Simulation summary

- monoclinic CuSScSe (space group C2/m), (100) slab, 18.6 Å film: DFT-HSE06 calculated band gap 1.71 eV
- CdI2-type S₂Si (space group P-3m1): evGW0@r2SCAN calculated band gap 2.61 eV
- β-Al₂O₅Ti (space group Cmcm), Zr_Ti, 1 in 6: r2SCAN+rVV10 substitution energy -0.35 eV
- tetragonal BiLu₂O₂ (space group I4/mmm): r2SCAN+D3(BJ)-ATM density of states within about 0.2 eV of the Fermi level 0.105 states/eV per atom
- orthorhombic Hf₂MoPtSi₂ (space group Pmn2₁), (100) slab, 11.1 Å film: PET-MAD-S 1.6 (machine-learned potential) surface energy 2.56 J/m2
- CoAl3 (space group P63/mmc): MEAM (force field) volume 14.5 Å³/atom
- IrAl3 (space group P63/mmc), (0001) surface, 15.5 Å film: r2SCAN+rVV10 (remark: doubtful: it includes the strain energy of another functional's geometry) surface energy 1.73 J/m2
- cubic AgS₄Zr₂ (space group Fd-3m), Se_S, 1 in 32: r2SCAN+D3(BJ)-ATM substitution energy 0.56 eV
- monoclinic CGe₂Si₂Sn₃ (space group Cm): PET-MAD-S 1.6 (machine-learned potential) longitudinal speed of sound in a polycrystal 5.092 km/s, transverse speed of sound in a polycrystal 2.910 km/s, elastic Debye temperature 340.4 K
- Sr2RuZnO6 (space group C2/m), Na substituting for Sr, 1 in 8: DFT-r2SCAN (remark: doubtful: two programs disagree under PBEsol) substitution energy 4.53 eV
- Sr2ZrTiO6 (space group C2/m): DFT-HSE06 calculated widest gap near the Fermi level 4.173 eV, calculated gap between filled and empty levels 4.173 eV
- monoclinic Co₃Ni₇ (space group C2/m), neutral Vac_Ni (site 4 of 4), 30-atom cell, Ni-rich: DFT-r2SCAN defect formation energy 1.59 eV
- hexagonal BiCaCu (space group P6₃mc): DFT-r2SCAN (remark: doubtful: it relaxed to a cell whose proportions differ from the given one's by over 8%) density of states within about 0.4 eV of the Fermi level 0.149 states/eV per atom
- hexagonal Ag₃Au₂La₃ (space group P-62m), neutral Hᵢ, 24-atom cell, from the pure elements: DFT-PBEsol defect formation energy -0.50 eV
- trigonal Si₂Ta (space group P3₁12), Ge_Ta, 1 in 9: DFT-HSE06 (remark: doubtful: it includes the strain energy of another functional's geometry) substitution energy 5.08 eV
- Cs2NbBr2I4 (space group I4/mmm), Bi substituting for Nb, 1 in 4: DFT-HSE06 (remark: doubtful: it includes the strain energy of another functional's geometry) substitution energy 0.13 eV